Computed values

HfZrSn₂S₈ (Cm) by r2SCAN+D3(BJ)+SOC (remark: doubtful: it includes the strain energy of another functional's geometry) => energy relative to the composition-weighted average of ZrSnS₄ and HfSnS₄ in their P3m1 forms 0.129 meV per atom
Hg₂OTe (I4̄2d) by DFT (r2SCAN) => min. optical phonon freq. at Γ (imag. as negative) 14.56 1/cm